| Crystal | Space group | Case | Method | Result | measured |
|---|---|---|---|---|---|
| trigonal BiSbSSe2 | P3m1, trigonal | on the lattice of InSbSSe2 | HSE06+D3(BJ) | calculated direct band gap 0.185 eV | - |
| 2H-SiC | P63mc, hexagonal | -0.75% biaxial strain in the (11-20) plane | DD-r2SCANH | calculated direct band gap 5.355 eV | unstrained SiC (3C, F-43m): smallest direct gap = 6.0 eV (298 K) |
| rhombohedral Ga7P4As3 | R3m, rhombohedral | on the lattice of Al7P4As3 | HSE | calculated direct band gap 1.916 eV | - |
| ZnTe | F-43m | +6.75% shear strain between [001] and [110] | HSE | calculated direct band gap 1.959 eV | unstrained ZnTe (cubic, F-43m): band gap = 2.26 eV (300 K) |
| orthorhombic Ga2BN2P | Imm2, orthorhombic | - | AM05 | calculated direct band gap 1.380 eV | - |
| ZnSe | R3m | +1% biaxial strain in the (0001) plane | HSE | calculated direct band gap 2.276 eV; strain energy per atom 1.832 meV per atom; mean biaxial stress (tension positive) 1.248 GPa | unstrained ZnSe (F-43m): band gap = 2.58 eV (298 K, direct) |
| tetragonal BeS | P42/mnm, tetragonal | - | GGA-PBEsol | calculated direct band gap 3.737 eV | - |
| monoclinic Mg3Zr2TiN6 | C2/m, monoclinic | - | LDA | calculated direct band gap 1.271 eV | - |